Relaxed structures from a DFT study of the reaction Zn (adatom) + Ga (top layer) → Zn (top layer) + Ga (adatom) (incorporation of an adatom) on clean GaP(110)

They can include metastable forms, forms that only their symmetry keeps from distorting, and reference structures, such as a clean host or a free molecule. Many lattices were held, and may come from another functional. Learned potentials proposed many of the starting structures, and made any amorphous part.

A slab (30 Ga, 12 H, 30 P and 1 Zn atoms), relaxed in r2SCAN+rVV10 with the first 24 atoms held:
73
Lattice="11.5332 0 0 0 10.8736 0 0 0 25" pbc="T T F"
H 1.922 3.625 6
H 5.767 3.625 6
H 9.611 3.625 6
H 1.922 9.062 6
H 5.767 9.062 6
H 9.611 9.062 6
H 0 0.534 6.114
H 3.844 0.534 6.114
H 7.689 0.534 6.114
H 0 5.97 6.114
H 3.844 5.97 6.114
H 7.689 5.97 6.114
P 0 1.359 7.282
P 3.844 1.359 7.282
P 7.689 1.359 7.282
Ga 1.922 2.718 7.282
Ga 5.767 2.718 7.282
Ga 9.611 2.718 7.282
P 0 6.796 7.282
P 3.844 6.796 7.282
P 7.689 6.796 7.282
Ga 1.922 8.155 7.282
Ga 5.767 8.155 7.282
Ga 9.611 8.155 7.282
P 1.92 4.01 9.222
P 5.766 4.008 9.21
P 9.614 4.012 9.223
Ga 0.002 5.374 9.18
Ga 3.846 5.369 9.176
Ga 7.686 5.366 9.169
P 1.919 9.448 9.22
P 9.615 9.449 9.219
P 5.765 9.459 9.209
Ga 0.001 10.813 9.182
Ga 3.838 10.812 9.182
Ga 7.694 10.81 9.18
P 3.835 1.274 11.127
P 7.695 1.269 11.124
P 11.531 1.262 11.14
Ga 1.918 2.642 11.121
Ga 5.764 2.625 11.097
Ga 9.612 2.639 11.12
P 0.006 6.714 11.133
P 3.845 6.718 11.12
P 7.687 6.733 11.1
Ga 1.928 8.09 11.125
Ga 5.758 8.098 11.105
Ga 9.618 8.082 11.116
P 5.76 3.95 13.005
Ga 7.648 5.336 13.006
P 5.761 9.517 13.011
P 1.929 4.015 13.054
P 9.604 4.014 13.058
Ga 3.878 5.348 13.07
Ga 0 5.361 13.099
P 9.592 9.441 13.058
P 1.948 9.461 13.065
Ga 0.003 10.799 13.131
Ga 7.69 10.872 13.149
Ga 3.852 0.026 13.168
Ga 5.689 7.79 14.505
Ga 9.607 2.247 14.584
Ga 1.951 2.267 14.595
Ga 1.914 7.698 14.57
Ga 9.67 7.696 14.577
Ga 5.797 2.566 14.965
P 3.865 6.558 15.146
P 7.617 6.624 15.065
P 0.014 1.134 15.164
P 7.688 1.147 15.183
P 3.883 1.197 15.213
P 0.013 6.524 15.191
Zn 6.368 4.693 16

A slab (30 Ga, 12 H, 30 P and 1 Zn atoms), relaxed in r2SCAN+rVV10 with the first 24 atoms held:
73
Lattice="11.5332 0 0 0 10.8736 0 0 0 25" pbc="T T F"
H 1.922 3.625 6
H 5.767 3.625 6
H 9.611 3.625 6
H 1.922 9.062 6
H 5.767 9.062 6
H 9.611 9.062 6
H 0 0.534 6.114
H 3.844 0.534 6.114
H 7.689 0.534 6.114
H 0 5.97 6.114
H 3.844 5.97 6.114
H 7.689 5.97 6.114
P 0 1.359 7.282
P 3.844 1.359 7.282
P 7.689 1.359 7.282
Ga 1.922 2.718 7.282
Ga 5.767 2.718 7.282
Ga 9.611 2.718 7.282
P 0 6.796 7.282
P 3.844 6.796 7.282
P 7.689 6.796 7.282
Ga 1.922 8.155 7.282
Ga 5.767 8.155 7.282
Ga 9.611 8.155 7.282
P 1.925 4.03 9.198
P 5.773 4.006 9.223
P 9.602 4.009 9.223
Ga 3.861 5.371 9.176
Ga 7.685 5.376 9.182
Ga 11.521 5.365 9.173
P 1.921 9.445 9.213
P 5.774 9.449 9.223
P 9.603 9.449 9.22
Ga 3.847 10.806 9.175
Ga 7.687 10.821 9.189
Ga 11.53 10.802 9.167
P 3.85 1.311 11.097
P 7.681 1.282 11.148
P 11.531 1.305 11.09
Ga 1.924 2.671 11.087
Ga 9.597 2.654 11.135
P 3.865 6.708 11.121
P 11.511 6.692 11.123
Ga 1.918 8.02 11.068
Ga 5.781 8.078 11.121
Ga 9.602 8.068 11.109
Ga 5.775 2.686 11.162
P 7.69 6.681 11.154
P 1.928 4.121 12.973
P 1.923 9.41 12.951
P 5.766 9.469 13.045
P 9.614 9.451 13.026
Ga 0.019 10.784 12.993
Ga 3.823 10.805 13.011
P 5.734 3.965 13.134
P 9.623 3.974 13.108
Ga 3.89 5.43 13.141
Ga 7.698 10.822 13.136
Ga 7.656 5.325 13.153
Ga 11.51 5.428 13.154
Ga 1.924 2.394 14.439
Ga 9.526 2.184 14.616
Ga 5.759 7.722 14.577
Ga 9.604 7.719 14.574
Zn 5.881 2.221 14.658
Ga 1.911 7.908 14.795
P 3.727 1.147 15.082
P 0.098 1.154 15.058
P 3.831 6.626 15.186
P 7.683 6.587 15.166
P 11.531 6.621 15.193
P 7.715 0.982 15.264
Ga 2.016 10.316 15.796

A slab (30 Ga, 12 H, 30 P and 1 Zn atoms), relaxed in r2SCAN+rVV10 with the first 24 atoms held:
73
Lattice="11.5332 0 0 0 10.8736 0 0 0 25" pbc="T T F"
H 1.922 3.625 6
H 5.767 3.625 6
H 9.611 3.625 6
H 1.922 9.062 6
H 5.767 9.062 6
H 9.611 9.062 6
H 0 0.534 6.114
H 3.844 0.534 6.114
H 7.689 0.534 6.114
H 0 5.97 6.114
H 3.844 5.97 6.114
H 7.689 5.97 6.114
P 0 1.359 7.282
P 3.844 1.359 7.282
P 7.689 1.359 7.282
Ga 1.922 2.718 7.282
Ga 5.767 2.718 7.282
Ga 9.611 2.718 7.282
P 0 6.796 7.282
P 3.844 6.796 7.282
P 7.689 6.796 7.282
Ga 1.922 8.155 7.282
Ga 5.767 8.155 7.282
Ga 9.611 8.155 7.282
P 1.918 4.009 9.223
P 5.765 4.022 9.202
P 9.613 4.009 9.222
Ga -0.001 5.37 9.179
Ga 3.838 5.369 9.175
Ga 7.692 5.369 9.175
P 1.915 9.45 9.219
P 5.766 9.446 9.213
P 9.616 9.449 9.219
Ga 3.844 10.808 9.177
Ga 7.689 10.808 9.177
Ga 11.531 10.814 9.18
P 3.854 1.303 11.103
P 7.677 1.305 11.101
P 11.532 1.281 11.134
Ga 1.923 2.648 11.129
Ga 9.609 2.65 11.13
Ga 5.765 2.704 11.127
P 3.819 6.705 11.12
P 7.711 6.703 11.123
Ga 5.766 8.026 11.073
Ga 1.906 8.068 11.106
Ga 9.623 8.067 11.107
P 11.532 6.671 11.15
P 5.765 4.092 13.021
P 1.926 9.448 13.026
P 5.767 9.431 12.96
P 9.604 9.449 13.026
Ga 3.853 10.809 13.034
Ga 7.68 10.813 13.032
P 1.951 3.975 13.101
P 9.578 3.975 13.102
Ga 3.855 5.419 13.134
Ga 7.673 5.419 13.139
Ga 11.531 10.79 13.088
Ga 11.53 5.323 13.153
Zn 5.765 2.396 14.501
Ga 1.892 2.19 14.612
Ga 9.641 2.191 14.612
Ga 1.92 7.713 14.567
Ga 9.608 7.714 14.568
Ga 5.764 7.87 14.731
P 3.924 1.13 15.092
P 7.608 1.134 15.09
P 0 1.024 15.213
P 3.846 6.62 15.183
P 7.683 6.621 15.187
P 11.531 6.576 15.165
Ga 5.767 10.316 15.836

A slab (30 Ga, 12 H, 30 P and 1 Zn atoms), relaxed in r2SCAN+rVV10 with the first 24 atoms held:
73
Lattice="11.5332 0 0 0 10.8736 0 0 0 25" pbc="T T F"
H 1.922 3.625 6
H 5.767 3.625 6
H 9.611 3.625 6
H 1.922 9.062 6
H 5.767 9.062 6
H 9.611 9.062 6
H 0 0.534 6.114
H 3.844 0.534 6.114
H 7.689 0.534 6.114
H 0 5.97 6.114
H 3.844 5.97 6.114
H 7.689 5.97 6.114
P 0 1.359 7.282
P 3.844 1.359 7.282
P 7.689 1.359 7.282
Ga 1.922 2.718 7.282
Ga 5.767 2.718 7.282
Ga 9.611 2.718 7.282
P 0 6.796 7.282
P 3.844 6.796 7.282
P 7.689 6.796 7.282
Ga 1.922 8.155 7.282
Ga 5.767 8.155 7.282
Ga 9.611 8.155 7.282
P 1.92 4.009 9.22
P 5.766 4.001 9.23
P 9.612 4.009 9.22
Ga -0.001 5.368 9.176
Ga 3.847 5.364 9.169
Ga 7.685 5.364 9.169
P 1.919 9.452 9.216
P 5.766 9.465 9.203
P 9.613 9.452 9.217
Ga 0 10.815 9.18
Ga 3.84 10.817 9.184
Ga 7.693 10.818 9.184
P 3.833 1.274 11.136
P 7.698 1.274 11.136
P 11.532 1.26 11.14
Ga 1.917 2.642 11.122
Ga 5.765 2.628 11.139
Ga 9.614 2.642 11.121
P 3.843 6.733 11.094
P 7.687 6.732 11.095
P 11.531 6.704 11.126
Ga 1.913 8.08 11.108
Ga 5.765 8.103 11.092
Ga 9.617 8.081 11.11
Ga 3.865 5.354 13.016
Ga 7.66 5.352 13.016
P 1.932 9.433 13.048
P 9.594 9.434 13.049
P 5.762 9.543 12.979
P 1.927 4.01 13.058
P 5.761 3.988 13.073
P 9.599 4.01 13.058
Ga 11.53 5.353 13.095
Ga 11.53 10.796 13.136
Ga 3.818 0.002 13.167
Ga 7.706 0.003 13.167
Ga 5.764 7.823 14.462
Ga 1.931 2.236 14.583
Ga 9.582 2.234 14.58
Ga 1.874 7.694 14.574
Ga 9.653 7.694 14.573
Zn 5.75 2.256 14.69
P 3.902 6.606 15.078
P 7.625 6.606 15.077
P 3.809 1.118 15.218
P 7.701 1.123 15.215
P 11.524 1.135 15.16
P 11.53 6.508 15.198
Ga 5.763 4.733 15.967

A slab (30 Ga, 12 H, 30 P and 1 Zn atoms), relaxed in r2SCAN+rVV10 with the first 24 atoms held:
73
Lattice="11.5332 0 0 0 10.8736 0 0 0 25" pbc="T T F"
H 1.922 3.625 6
H 5.767 3.625 6
H 9.611 3.625 6
H 1.922 9.062 6
H 5.767 9.062 6
H 9.611 9.062 6
H 0 0.534 6.114
H 3.844 0.534 6.114
H 7.689 0.534 6.114
H 0 5.97 6.114
H 3.844 5.97 6.114
H 7.689 5.97 6.114
P 0 1.359 7.282
P 3.844 1.359 7.282
P 7.689 1.359 7.282
Ga 1.922 2.718 7.282
Ga 5.767 2.718 7.282
Ga 9.611 2.718 7.282
P 0 6.796 7.282
P 3.844 6.796 7.282
P 7.689 6.796 7.282
Ga 1.922 8.155 7.282
Ga 5.767 8.155 7.282
Ga 9.611 8.155 7.282
P 1.925 4.006 9.221
P 5.773 4.002 9.226
P 9.604 4.009 9.222
Ga 3.854 5.363 9.167
Ga 7.684 5.373 9.179
Ga 11.531 5.358 9.165
P 1.922 9.468 9.197
P 5.771 9.452 9.22
P 9.606 9.451 9.217
Ga 3.854 10.817 9.185
Ga 7.687 10.822 9.189
Ga 11.524 10.811 9.177
P 3.874 1.273 11.136
P 11.514 1.273 11.125
Ga 1.931 2.595 11.093
Ga 9.595 2.641 11.124
P 0.001 6.72 11.092
P 3.84 6.735 11.09
P 7.689 6.713 11.131
Ga 1.916 8.095 11.074
Ga 5.772 8.089 11.121
Ga 9.608 8.079 11.11
P 7.684 1.255 11.157
Ga 5.782 2.669 11.159
P 1.925 9.545 12.945
P 1.93 3.977 13.015
Ga 0.009 5.339 13.014
Ga 3.867 5.335 12.994
P 5.762 3.984 13.106
P 9.605 4.006 13.063
Ga 7.658 5.339 13.084
P 5.75 9.445 13.07
P 9.623 9.426 13.053
Ga 11.514 10.857 13.136
Ga 3.855 0.02 13.179
Ga 7.693 10.82 13.189
Ga 1.917 7.846 14.434
Zn 5.774 2.237 14.644
Ga 9.576 2.227 14.586
Ga 5.835 7.694 14.581
Ga 9.559 7.685 14.576
Ga 1.949 2.289 14.705
P 0.083 6.603 15.07
P 3.767 6.62 15.052
P 3.837 1.116 15.233
P 7.705 1.098 15.211
P 11.523 1.15 15.185
P 7.694 6.491 15.206
Ga 1.994 4.815 15.889
